DFT results

According to r2SCAN+rVV10, CdSc$_2$Se$_4$ (P$\bar{3}$m1) (without spin polarization) has a formation energy of -1.55 eV per atom.